When Sc₂Hf₂Ag in No. 139 is calculated with DFT-r2SCAN, the reflectance at 450 nm is 43 %, the reflectance at 550 nm is 55 %, the reflectance at 633 nm is 60 % and the reflectance at 650 nm is 60 %.